With r2SCAN+rVV10, we obtain for an O atom (in CHNO; bonded to C; accepting 2 H bonds from O) of reacted HNCO (turned into CH2NO2 (with OH from the slab, on Si)) on OH-terminated α-cristobalite SiO2(101) bearing 4.9 single Si–OH groups per square nanometer (adsorbate coverage of 0.61 per nm²) (remark: other products may be lower) a bond length O-C of 1.23 Å, a shortest hydrogen-bond length from H to its acceptor (accepted from O) of 1.89 Å and a height above the adsorbate-free surface's top heavy atom of 1.0 Å.
With r2SCAN on HSE06 geometries, we obtain for substitutional copper on the hafnium site in monoclinic HfZrO4 (space group Pc, monoclinic) (polar orthorhombic phase, Hf and Zr in alternate (001) planes, charge +1, spin 2, about C1 symmetry, nucleus: O with 1 Cu at 1.98 Å, 2 Zr at 2.14 to 2.34 Å and 1 Hf at 2.24 Å, 1.98 Å from the atom with the most spin) (remark: this charge is never the stable one; a lower, rearranged state exists) a quadrupole coupling eQVzz/h of ¹⁷O of -4.13 MHz and a net spin on the atom (in its Voronoi cell) of 0.191 electrons.
Calculations on a surface Ru atom (bonded to O and 9 Ru, and to Ga of the adsorbate; 1.1 Å below the adsorbate-free surface's top heavy atom; one of 2 alike) beside reacted GaCl3 (split into ClGa (on Ru) and 2 × Cl (on Ru)) on Ru(0001), with a quarter layer of O in hcp hollows (2×2) (coverage 0.99 per nm²) with r2SCAN+rVV10 (remark: other products may be lower) yield a bond length Ru-O of 2.01 Å, a shortest bond length Ru-Ru of 2.52 Å, a longest bond length Ru-Ru of 2.84 Å and a bond length Ru-Ga (to the adsorbate) of 2.75 Å.
With DFT (r2SCAN), we obtain for a Zn atom (bonded to 4 O; 3.70 Å from the defect) at an O vacancy (charge +2; the missing O was bonded to 2 In and 2 Zn; nearest metals Zn at 1.9 Å, Zn at 2.3 Å, In at 2.3 Å, In at 3.0 Å and Zn at 3.3 Å) in a-InGaZnO4 (low density, 4.75 g/cc) (remark: not checked against measurements; a learned potential made the glass; the structure isn't a minimum in HSE06; includes a lasting rearrangement of the glass; without the cell's charged background, about 0.2 eV higher per unit of positive charge; with the core hole its sign may differ) an initial-state Zn 1s binding-energy shift (relative to its element's mean in the defect-free film) of 0.39 eV and an initial-state Zn 1s binding-energy shift (relative to the same atom without the defect) of 0.11 eV.